First-principles data

## [ZnCl(H2O)5]+ (solvent: water), octahedral, singlet
B3LYP-D4/C-PCM with 12 explicit outer waters results
d_avg(Zn–Cl): 2.448 Å
d_avg(Zn–OH₂): 2.166 Å
number of hydrogen bonds accepted from the solute by outer-shell water molecules: 10
number of hydrogen bonds accepted from outer-sphere water molecules: 7